Crystal; Symmetry; Functional; Vibrational contribution to the free energy at 50 K [meV/atom]; Vibrational contribution to the free energy at 100 K [meV/atom]; Vibrational contribution to the free energy at 200 K [meV/atom]; Vibrational contribution to the free energy at 298 K [meV/atom]; Vibrational contribution to the free energy at 600 K [meV/atom]; Vibrational contribution to the free energy at 1000 K [meV/atom]
monoclinic Ba₂Ag(PO₄)₂; C2/m; DFT (r2SCAN); 77; 74; 63; 43; -49; -224